Simulation summary

A Mo atom (bonded to 2 O and 2 Cl, and to O of the surface) of intact adsorbed MoO2Cl2 on monoclinic HfO2(001) hydroxylated to 7.6 bridged OH groups/nm² (coverage 0.95 per nm²) was studied in r2SCAN ΔSCF on r2SCAN+rVV10 geometries (remark: its lab check passed, but had no case like this; its calibration, in a metal, may not carry over; less sure, as electrons probably drifted into a level that the hole pulls down; functionals disagree widely; less sure for a transition metal in a compound), where its Mo 3d5/2 binding energy (referenced to the vacuum level of the adsorbate-free surface, calibrated to one measured line) equals 237.91 eV. Within RPBE ΔSCF on r2SCAN+rVV10 geometries, a Si atom (in CH3ClSi; bonded to C and Cl, and to O and Ru of the surface) of reacted SiMeCl3 (split into CH3ClSi (on O and Ru) and 2 × Cl (on Ru)) on Ru(0001)-(2×2) with 0.25 ML of O in hcp sites (coverage 0.99 per nm²) (remark: not checked against measurements; other products may be lower) is found to have a core-level Si 2p3/2 binding-energy shift (relative to Si bonded to C and 3 Cl in gaseous SiMeCl3, after adding the adsorbate-free surface's work function) of -3.60 eV. A Ga atom (bonded to 6 O at 1.90 to 2.17 Å) in amorphous indium-gallium oxide (3:1 In:Ga) (defect-free, quenched sample 7) was studied in r2SCAN with semicore states (remark: such values missed their lab check; a learned potential made the glass), where its quadrupole interaction constant C_Q of the ⁷¹Ga nucleus equals -12.7 MHz. the TiN/o-Hf0.5Zr0.5O2/TiN stack in short circuit ((001)-oriented Pca2_1 film, Ti-terminated (111) electrodes) (8 cation planes thick, ordered alloy, rock-salt TiN strained to fit the film, abrupt single-domain model, polarization counted from cubic fluorite, with Mo in place of the metal of the electrode's first plane at its top interface, polarized toward the top interface, at the interface that the polarization points away from) was studied in r2SCAN+rVV10 (remark: not checked against measurements), where its interface distance d from the film's terminal cations to the electrode's first atomic layer equals 2.81 Å, its rumpling of the electrode's first atomic plane equals 0.11 Å, its net Bader charge on the half of the electrode adjacent to the interface equals 5.79 e/nm², its average Bader charge of the film's outermost O atoms equals -1.40 e and its z(outermost O) − z(outermost cations) in the film (z pointing outward) equals 1.70 Å. polar orthorhombic (Pca21) HfO2 with Nd on 6.25% of the cation sites and compensating vacancies on 1.56% of the O sites ((111) film at +2% biaxial strain, one quasi-random Hf30Nd2O63 cell, uniform polarization reversal with oxygen crossing the cation planes, through Pbcm) was studied in r2SCAN+rVV10 (remark: this method missed its lab check; real films switch at far lower fields), where its intrinsic coercive field from max. dE/dP along the path, forward switching equals 19.5 MV/cm and its E_c,int from the path's maximum slope, backward direction equals 18.2 MV/cm. interstitial H in amorphous In-Ga-Zn oxide (In:Ga:Zn = 10:1:1) (177-atom sample no. 7, Fermi level at the conduction band minimum, against ½H2) was studied in HISS (remark: a learned potential made the glass; the activation energy is too high, to judge by measurements), where its ΔE_f(min) + ΔE_m(long-range) for charge state +1 equals 0.07 eV. thermal ALD of Pt on Pt(111) from Pt(CH3)3Cp, then O2, then CH3OH (doses: 10 Pa for 2 s then 100 Pa for 10 s then 100 Pa for 10 s, with 5 s purges) was studied in a mean-field microkinetic model on r2SCAN+rVV10//rev-vdW-DF2 (worse than guessing on published processes) (remark: this model missed its lab check; depends on steps whose barriers are unknown; the precursor already loosens a ligand as it lands; the model has no sink for the precursor's carbon, so any that stays limits growth), where its bottom of the ALD process temperature window, scan of 50–400 °C equals 350 °C. An O substitutional paired with a Mg substitutional in C (carbon) in #227 (charge -1, spin 1/2, about Cs symmetry, nucleus: C with 4 C at 1.53 to 1.55 Å, 2.34 Å from the atom with the most spin) was studied in DD-PBE0 on HSE06 geometries, where its isotropic ¹³C hyperfine coupling constant equals 26.1 MHz, its b(¹³C) (where A∥ = a + 2b) equals 3.04 MHz and its spin density integrated over the atom's Voronoi cell equals 0.025 electrons. Within r2SCAN with semicore states, a Zn atom (bonded to 4 O at 1.92 to 2.03 Å) in amorphous gallium-zinc oxide (1:2 Ga:Zn) (defect-free, quenched sample 3) (remark: such values missed their lab check; a learned potential made the glass) is found to have a ⁶⁷Zn NMR quadrupolar coupling parameter C_Q of 20.6 MHz. Y diffusing by the vacancy mechanism in VN (vanadium nitride) in #187 (on V's site, paired with a vacancy of V) was studied in r2SCAN (remark: a structure wasn't relaxed in its final electronic state), where its net Bader charge of the Y atom in the transition state equals 1.75 e, its m_Y at the TS equals 0.05 μ_B, its relaxation volume ΔV_rel at the transition state equals 12.0 Å^3, its shortest Y-N interatomic distance at the saddle point equals 2.16 Å and its shortest Y-V interatomic distance at the saddle point equals 2.69 Å. adsorbed SiH3SiHSiH3 on the Ni-terminated δ-phase Ni2Si(100) slab (lattice parameters b < a < c) with a preadsorbed Si coverage of 13.4 nm⁻² (1.05 nm² cell) was studied in rev-vdW-DF2 (remark: the surface itself rearranges), where its d_min(Si_ads-Si_surf) equals 2.34 Å, its d_max(Si-H) within the adsorbate equals 1.50 Å and its length of the Si–Si bond in the adsorbed state equals 2.35 Å. Within DD-r2SCAN, a P-for-C substitution paired with a N-for-C substitution in 4H-silicon carbide in #186 (in its lowest form at each charge) (remark: its two charges lie on unlike sites or axes; not checked against measurements) is found to have a (0/+) CTL above the VBM of 2.85 eV, a pressure derivative of the (+1/0) level position above the valence-band maximum of 7 meV/GPa and a pressure coefficient of E_C − ε(+1/0) of -4 meV/GPa. Within r2SCAN+rVV10//rev-vdW-DF2, the surface step MoO2Br2* + SiI3* → MoO2Br* + SiBrI3* on the silicon-terminated (110) face of Mo5Si3 (remark: this method puts whole depositions too far uphill) is found to have a reaction energy E_rxn, non-interacting separate adsorbates of -0.40 eV. aqueous [Ce(SO4)(OH)(H2O)7]⁺ (tricapped trigonal prismatic, singlet, ligand bound by 1 sulfuryl O; ligand, in any protonation state: sulfate) was studied in B3LYP-D4/C-PCM with no outer waters, where its max. harmonic vib. freq. equals 3839 cm-1. An O atom (bonded to 2 Ga and 1 Zn; 3.26 Å from the defect) at an O vacancy (charge 0; the missing O was bonded to 1 In, 1 Ga and 2 Zn; nearest metals In at 1.6 Å, Ga at 1.9 Å, Zn at 2.1 Å, Zn at 2.1 Å and Zn at 3.5 Å) in amorphous multicomponent oxide with In, Ga and Zn cations in a mole ratio of 1:3:6 was studied in r2SCAN (remark: not checked against measurements; a learned potential made the glass; with the core hole its sign may differ), where its initial-state contribution to the O 1s binding energy shift from the average over O atoms in the defect-free film equals -0.32 eV and its initial-state O 1s core-level shift (CLS) from the same atom's binding energy in the pristine structure equals -0.13 eV. Si3Ge in the P-4m2 structure with 2.08% substitution of Si by Mg (7.5×10²⁰ cm⁻³) (ordered alloy, periodic array of neutral dopants, site beside 2 Si and 2 Ge, at the undoped r2SCAN lattice, site symmetry mm2, no spin-orbit coupling) was studied in TASK on r2SCAN geometries (remark: not checked against measurements; its carriers are neither clearly free nor bound), where its energy of the conduction valley at 0.33 of the way from Γ to Z relative to the band edge in the undoped host equals 0.254 eV and its change upon doping in the energy offset from the CBM of the conduction valley at fractional position 0.33 on the path from Γ to Z equals 0.016 eV. the aqueous equilibrium [Ce(H2O)8]³⁺ + CH3O3S⁻ ⇌ [Ce(CH3O3S)(H2O)8]²⁺ (ligand, in any protonation state: methanesulfonate) was studied in LC-ωPBE-D3(BJ)/SMD//B3LYP-D4 with no outer waters (remark: the same calculation in ωB97M-V/SMD missed its lab check; the method's mean absolute error on like measurements is 10.4 log units), where its decadic logarithm of the complexation constant at 25 °C equals 0.7. La diffusing by the vacancy mechanism in Pd2Si (palladium silicide) in #189 (on Pd's site, paired with a vacancy of Pd) was studied in optB86b-vdW on r2SCAN geometries (remark: not checked against measurements; the host rearranges differently round the pair and the lone vacancy), where its vacancy–solute binding energy, positive for attraction equals 0.65 eV. Within rev-vdW-DF2//r2SCAN+rVV10, the ligand transfer Cl* + Ga(CH3)3 → CH3* + GaCl(CH3)2, which hands CH3 to a top Ni atom (originally bonded to 5 Cl) on NiCl2 (10-14) (1.44 nm² cell) (remark: not checked against measurements; its electronic state is in doubt) is found to have an energy change from the separated reactants to the products as adsorbed, desorption not included of 0.16 eV. Within LAK on r2SCAN geometries, an O atom (bonded to 3 Ga; 3.96 Å from the defect) at interstitial H (charge -1; as a hydroxyl; nearest metals Ga at 2.3 Å, Ga at 2.5 Å, Ga at 2.6 Å, Ga at 2.7 Å and Ga at 2.7 Å) in amorphous indium-gallium oxide (1:5 In:Ga) (remark: such values missed their lab check; a learned potential made the glass; metals trap two of the electrons, and in HSE06 such forms are almost never as stable as charge +1; includes a lasting rearrangement of the glass) is found to have a C_Q(¹⁷O) of 2.65 MHz. Within r2SCAN+rVV10, ferroelectric t-PbTiO3(001) (P4mm) between (001)-oriented gold plates with no voltage across them (17 cation planes thick, ending in PbO, fcc Au strained to fit the film, abrupt single-domain model, planes counted from the interface that the polarization points away from) (remark: not checked against measurements; the electrode is strained by up to 5.7%) is found to have a cation ⟨q_Bader⟩ in cation layer 13 of 1.43 e, a cation ⟨q_Bader⟩ in cation layer 14 of 2.32 e, a cation ⟨q_Bader⟩ in cation layer 15 of 1.43 e, a cation ⟨q_Bader⟩ in cation layer 16 of 2.31 e and a cation ⟨q_Bader⟩ in cation layer 17 of 1.24 e. Within r2SCAN+rVV10, one Ar atom in glassy GeO2 (at one cell's bottleneck, in a ring of 8 Ge and 8 O atoms, centred 2.09 Å from the nearest atom of the undisturbed glass, closest contact Ar to O 2.60 Å) (remark: a learned potential made the glass) is found to have a jump length across the barrier of 5.3 Å, a largest shift in position of a glass atom from before to after the hop of 0.3 Å, an activation energy for that single hop out of the shallower well (coarser computational settings) of 1.06 eV and a diffusion barrier of that individual hop from its more stable site, with coarser settings of 1.12 eV. Within r2SCAN, a Zn atom (bonded to 4 O; 3.39 Å from the defect) at an O vacancy holding one H (charge +1; as H on metal; the missing O was bonded to 1 In and 2 Zn; nearest metals Zn at 1.8 Å, In at 2.1 Å, Zn at 2.4 Å, Zn at 3.4 Å and Zn at 3.5 Å) in amorphous indium-zinc oxide (1:1 In:Zn) (remark: such values missed their lab check; a learned potential made the glass; the structure isn't a minimum in HSE06) is found to have a ⁶⁷Zn NMR quadrupolar coupling parameter C_Q of -28.6 MHz and an asymmetry parameter of the nuclear quadrupole interaction of 0.33. Within LAK on r2SCAN geometries, an O atom (bonded to 2 In and 3 Zn at 2.11 to 2.21 Å) in amorphous In-Zn oxide (In:Zn = 1:2) (defect-free, quenched sample 3) (remark: such values missed their lab check; a learned potential made the glass) is found to have a C_Q(¹⁷O) of -1.66 MHz. Within PBEsol, the band of the symmetric N-H stretch of NH2 bonded to Hf (one mode per cell) at the reacting site before the step N-Hf(NH2)(NEtMe)2* + NH3 → N-Hf(NH2)2(NEtMe)* + HNEtMe (earlier: Hf(NEtMe)4 binds at N-H and loses NEtMe as HNEtMe, then NH3 replaces the grafted group's NEtMe with NH2, releasing HNEtMe) on (0001) surface of β-Si3N4 bearing 6.0 NH2 and 6.0 NH per square nanometer (1.5 nm² cell) (remark: not checked against measurements; rough, from few k-points) is found to have an IR intensity per cell summed over both in-plane directions of 4.5 km/mol. a V_N carrying 2 extra H atoms near the Si3N4 interface with the polar faces of Al0.25Ga0.75N (1.2 Å into the amorphous Si3N4 from interface 1, the metal face, (0001), of Al0.25Ga0.75N against Si3N4) was studied in HISS (remark: one site in one model; shallow levels aren't counted; the defect moves or rebonds away from this site), where its charge state with minimum formation energy at the Al0.25Ga0.75N VBM equals 3 e and its stable charge state at the CBM of Al0.25Ga0.75N equals -1 e. Within r2SCAN+rVV10, the etch step *Ga + *OH + HF(g) + NH3(g) → *Ga-F + H2O(g) + NH3(g) (HF turning OH into H2O, with NH3 as the proton's relay) on GaN(10-10) with coadsorbed OH (one on each surface Ga) and H (one on each surface N) (0.99 nm² cell) (remark: the saddle covers only a later part of the step) is found to have a Ga-F distance at the transition state (a bond that the reaction forms) of 2.32 Å, a N-H distance at the transition state (a bond that the reaction forms) of 1.14 Å, a O-H distance at the transition state (a bond that the reaction forms) of 2.11 Å, a fluorine–hydrogen separation in the transition state for the bond that breaks of 1.30 Å, a nitrogen–hydrogen separation in the transition state for the bond that breaks of 1.03 Å and an oxygen–gallium separation in the transition state for the bond that breaks of 1.84 Å. the reaction Si3H8* → SiH3SiH2SiH2* + H* on Ni/Si-terminated NiSi(111) precovered with 6.9 Cl per nm² (1.16 nm² cell) was studied in optB88-vdW//rev-vdW-DF2 (remark: the same calculation in rev-vdW-DF2 missed its lab check on clean surfaces' barriers; it binds differently on the clean surface), where its transition-state destabilisation relative to the clean surface, both energies referenced to the gas (positive = less stable) equals 0.34 eV. Within LC-ωPBE-D3(BJ)/SMD//B3LYP-D4, the aqueous cleavage of the Si-O bond of Si(SiH3)3-OH (a cluster model of silicon) by OH⁻ (3 further explicit waters, etchant at 1 mol/L, associative path) (remark: this method missed its lab check; the change with temperature is unreliable) is found to have a log10 of the per-bond transition state theory rate in s⁻¹ at 80 °C in 1 M etchant of 4.1. Within HSE06, a Re-for-Si substitution in zinc-blende Si0.5Ge0.5 in #216 (an ordered alloy, charge +1, spin 1, about Td symmetry, nucleus: Si with 4 Ge at 2.40 to 2.41 Å, 3.96 Å from the atom with the most spin, mean of 12 alike) (remark: a mean over unlike nuclei or directions) is found to have a spin density integrated over the atom's Voronoi cell of 0.018 electrons, a s-orbital spin population in the atom's PAW sphere of 0.003 electrons and a p-orbital spin population in the atom's PAW sphere of 0.007 electrons. Within PBEsol on rescaled r2SCAN geometries, a freestanding (010) thin film (t = 1.16 nm) of Cu3Al in #59 (with the a axis shorter than b, 9 atomic layers, both faces Al/Cu-terminated, 300 K, current along [001]) (remark: not checked against measurements) is found to have a G_ball/W of 12.3 G₀/nm, an area-normalized ballistic conductance of 0.824 ×10¹⁵ S/m², a Sharvin conductance per unit area relative to the bulk value of 0.861 and a conductivity relative to bulk at the same constant relaxation time of 0.857. an additional S atom in a-MoN (mean over cells) was studied in r2SCAN (remark: not checked against measurements; a most stable site has a host atom moved to another place, and a lower one may have been missed; an unconverged hop may be higher; leaves out a cell with no converged saddle; a learned potential made the glass), where its zero-point vibrational energy correction to the activation energy of diffusion equals 0.00 eV.